First-principles data

clean Si(100) (p(2×2), buckled dimers), one impact of a neutral 5 eV H atom, θ_i = 0° from the normal, aim point 0.1 Å off the topmost Si, impact parameter b = 0.10 Å (top Si) and 1.82 Å (Si, 1.4 Å deep), T_slab = 0 K, depth = 0 at the topmost host atom, positive downward | r2SCAN molecular dynamics (remark: one trajectory, not a mean) | projectile kinetic energy at 0.3 fs 5.13 eV | projectile kinetic energy at 2.3 fs 5.57 eV | projectile kinetic energy at 4.1 fs 7.30 eV | projectile kinetic energy at 5.8 fs 6.38 eV | projectile kinetic energy at 6.9 fs 0.12 eV | projectile kinetic energy at 8.7 fs 6.66 eV